compound; symmetry; method; V/N [A^3/atom]
NbCu5; Cmmm; HSE12s; 13.1